Computed values

| Crystal | Symmetry | Functional | Absorption of a small sphere in water (400 to 700 nm) [μm²/μm³] | Absorption of a small sphere in water (700 to 1350 nm) [μm²/μm³] |
|---|---|---|---|---|
| Sc4Se3S2 | No. 12 | DFT (r2SCAN) | 5.5 | 24 |
| Ir4Sn3Si | Pm | DFT (r2SCAN) | 16 | 5.7 |
| Zn4Au3MgLa2 | No. 115 | DFT (r2SCAN) | 26 | 5.2 |
| Sc2NiPt | P4/mmm | DFT (r2SCAN) | 26 | 7.1 |
| GaZrY | No. 129 | DFT (r2SCAN) | 19 | 5.8 |
| BiSnPd5 | No. 123 | DFT (r2SCAN) | 19 | 4.0 |
| SnAl3Ga2Sr5 | No. 187 | DFT (r2SCAN) | 16 | 4.3 |
| Ga7Pd2Y3 | No. 65 | DFT (r2SCAN) | 20 | 4.1 |
| GaZnNb | No. 38 | DFT (r2SCAN) | 12 | 4.3 |
| TiNi6Al5 | Immm | DFT (r2SCAN) | 18 | 7.0 |
| Sc5Ge2Bi2 | No. 64 | DFT (r2SCAN) | 13 | 5.0 |
| ZnAuRhTi | No. 99 | DFT (r2SCAN) | 14 | 4.6 |
| HfTa2Se6 | C2/m | r²SCAN+rVV10 | 21 | 6.0 |
| InZnSr | No. 62 | DFT (r2SCAN) | 18 | 5.1 |
| Cu4RhLa | No. 65 | DFT (r2SCAN) | 16 | 4.1 |
| LaRu2Sn2 | I4/mmm | DFT (r2SCAN) | 17 | 6.6 |
| Ca2Pt4GeSb3 | P-4m2 | DFT (r2SCAN) | 25 | 6.7 |
| IrYP | No. 194 | DFT (r2SCAN) | 24 | 6.2 |
| Al3U2C4 | No. 194 | DFT (r2SCAN) | 11 | 5.6 |
| ScZr2Co | Pnma | DFT (r2SCAN) | 14 | 4.3 |
| ZnNi4La2As3 | No. 115 | DFT (r2SCAN) | 18 | 7.8 |
| Al3Cu2Sr4 | No. 12 | DFT (r2SCAN) | 31 | 6.2 |
| MgCu3Si2 | Immm | DFT (r2SCAN) | 16 | 5.1 |
| Rh2LaGe | No. 63 | DFT (r2SCAN) | 13 | 4.8 |